compound	symmetry	system	functional	remark	result
CaMgO2	Pmmn	+0.8% biaxial strain in the (001) plane	PET-MAD-S 1.6 (machine-learned potential)	-	energy relative to the unstrained cell 1.312 meV/atom; mean in-plane stress, positive in tension 2.246 GPa
InN3Sc2	P-3m1, No. 164	uniaxial strain ∥ [0001]: +0.5%	PET-OMat-S (machine-learned potential)	-	energy relative to the unstrained cell 0.280 meV/atom; uniaxial stress, positive in tension 1.532 GPa
bct Si	I4/mmm, No. 139	uniaxial strain ∥ [001]: +0.75%	DFT-r2SCAN	-	energy relative to the unstrained cell 0.671 meV/atom; uniaxial stress, positive in tension 1.349 GPa
OSrTeZn	P6_3mc, No. 186	(10-10) biaxial strain, ε∥ = +1.5%, ε⊥ = 0	DFT-PBEsol	-	energy relative to the unstrained cell 3.490 meV/atom; mean in-plane stress, positive in tension 1.575 GPa
BeH2	I-42d	-1.2% uniaxial strain along [100]	DFT-r2SCAN	-	energy relative to the unstrained cell 0.307 meV/atom; uniaxial stress, positive in tension -0.703 GPa
scheelite-type MoO4Sr	I4_1/a, No. 88	(001)-plane biaxial strain: +1.5%	PET-MAD-S 1.6 (machine-learned potential)	-	energy relative to the unstrained cell 2.687 meV/atom; mean in-plane stress, positive in tension 1.952 GPa
TeO2	C2	-3% biaxial strain in the (100) plane	DFT-PBEsol	doubtful: it relaxed to a cell whose proportions differ from the given one's by over 8%	energy relative to the unstrained cell 6.297 meV/atom; mean in-plane stress, positive in tension -2.266 GPa
LaPtSn	P-6m2, No. 187	(11-20)-plane biaxial strain: -3.6%	rMS-RPBEl	doubtful	energy relative to the unstrained cell 20.52 meV/atom
alpha-Mg	-	uniaxial strain ∥ [11-20]: -3.6%	WC	doubtful	energy relative to the unstrained cell 5.160 meV/atom
rhombohedral KNbO3	-	(10-10)-plane biaxial strain: -0.5%	PET-OMat-S (machine-learned potential)	-	energy relative to the unstrained cell 0.151 meV/atom; mean in-plane stress, positive in tension -0.194 GPa
HfO8Sn3	P-4m2, No. 115	uniaxially strained by -1.5% along [001], zero transverse strain	optB88-vdW	-	energy relative to the unstrained cell 1.792 meV/atom; uniaxial stress, positive in tension -2.792 GPa
zinc-blende BeTe	-	(110)-plane biaxial strain: +2.4%	DFT-PBEsol	-	energy relative to the unstrained cell 9.954 meV/atom; mean in-plane stress, positive in tension 3.087 GPa